According to DFT (PBEsol), diffusion of the pair of substitutional Sb and a vacancy on Si sites in bulk MnP-type NiSi (remark: not checked against measurements) has a migration barrier E_m of 1.57 eV. At the DFT (PBEsol) level, diffusion of the pair of substitutional Sn and a vacancy on Al sites along the Σ3 (111)[1-10] symmetric tilt grain boundary in CsCl-type IrAl (remark: not checked against measurements) shows a [1-10] migration barrier of 1.82 eV, a [11-2] migration barrier of 1.82 eV, a minimum migration barrier over directions, relative to the bulk value of -0.64 eV and a migration barrier in the easiest direction minus the bulk's, plus the segregation energy of -1.01 eV. According to optB86b-vdW on r2SCAN geometries, interstitial Mo diffusion in niobium disilicide (space group P6222) (remark: not checked against measurements) has a migration energy for three-dimensional diffusion of 0.87 eV and a transition-state solution energy of Mo, highest saddle, vs. elemental bulk Mo of 5.33 eV. At the r2SCAN meta-GGA level, Ti diffusion by exchange with a vacancy in aluminum (space group Fm-3m) (on the Al sublattice, in a pair with one Al vacancy) (remark: not checked against measurements) shows a migration energy for three-dimensional diffusion of 1.70 eV, a peak energy of the highest impurity–vacancy exchange step, measured from the most strongly bound impurity–vacancy pair of 1.70 eV and a vacancy–solute binding energy, positive for attraction of 0.09 eV. According to RPBE, diffusion of the pair of substitutional Pd and a vacancy on Ni sites along the Σ5 (310)[001] symmetric tilt grain boundary in CsCl-type NiAl (remark: not checked against measurements; a lower path may exist) has a [001] migration barrier of 1.67 eV. According to PBEsol on r2SCAN geometries, Ir migration by the interstitial mechanism in Zr (space group P63/mmc) (remark: not checked against measurements; a lower path may be missing; activation energies built on it missed their lab check) has a migration energy for three-dimensional diffusion of 0.33 eV. At the PBEsol on r2SCAN geometries level, In diffusion by exchange with a vacancy in pentatitanium trisilicide (space group P63/mcm) (on the Ti sublattice, in a pair with one Ti vacancy) (remark: not checked against measurements; an upper bound; activation energies built on it missed their lab check) shows a migration barrier E_m (∥ [001]) of 2.71 eV, an upper bound on the migration barrier for three-dimensional diffusion of 3.68 eV and a peak energy of the highest impurity–vacancy exchange step, measured from the most strongly bound impurity–vacancy pair of 1.09 eV. At the DFT (PBEsol) level, diffusion of the interstitial H along the Σ7 (21-30) twin boundary in WC-type TaN (remark: not checked against measurements) shows a [0001] migration barrier of 0.39 eV, a [4-510] migration barrier of 1.99 eV, a minimum migration barrier over directions, relative to the bulk value of -1.27 eV and a migration barrier in the easiest direction minus the bulk's, plus the segregation energy of -2.60 eV. According to r2SCAN meta-GGA, diffusion of the pair of substitutional As and a vacancy on Si sites along the (103)[010] symmetric tilt grain boundary in C11b WSi2 (remark: not checked against measurements) has a [010] migration barrier of 1.76 eV, a [-301] migration barrier of 2.26 eV, a minimum migration barrier over directions, relative to the bulk value of 0.76 eV and a migration barrier in the easiest direction minus the bulk's, plus the segregation energy of -0.47 eV. At the r2SCAN meta-GGA level, diffusion of the pair of substitutional Zn and a vacancy on Si sites along the (131) twin boundary in C54 TiSi2 (with a the shortest axis and c the longest) (remark: not checked against measurements) shows a [10-1] migration barrier of 1.46 eV, a migration energy in the plane, orthogonal to [10-1] of 1.78 eV, a minimum migration barrier over directions, relative to the bulk value of 0.59 eV and a migration barrier in the easiest direction minus the bulk's, plus the segregation energy of -1.02 eV. According to RPBE on r2SCAN geometries, Ga migration by the vacancy mechanism in Ni2Al3 (space group P-3m1) (on Al's site, paired with a vacancy of Al) (remark: not checked against measurements; an upper bound; activation energies built on it missed their lab check) has an in-plane migration barrier, (001) plane of 0.72 eV, an upper bound on the migration barrier for three-dimensional diffusion of 1.01 eV and a peak energy of the highest impurity–vacancy exchange step, measured from the most strongly bound impurity–vacancy pair of 0.46 eV. According to RPBE, diffusion of the Al self-interstitial along the coincidence interface of Al3Sc(111) with N-terminated wurtzite AlN(000-1) (near-coincidence 4:13 cell, rotated through 13.9°, AlN layer under 3.2% and 3.2% in-plane strain) (remark: the same calculation in r2SCAN missed its lab check; an idealized interface) has a [10-1] migration barrier of 1.31 eV, a [-12-1] migration barrier of 1.31 eV, a minimum migration barrier over directions, relative to the bulk value of 1.26 eV and a migration barrier in the easiest direction minus the bulk's, plus the segregation energy of -1.41 eV.